First-principles data

At the DFT (PBEsol) level, neutral Al on the Ni site (next to 3 Al, 3 Ni and 6 Pt) in monoclinic Al2Ni3Pt4 [C2/m] (36-atom supercell) shows a DOS within ~0.4 eV of EF of 0.891 states/eV per atom.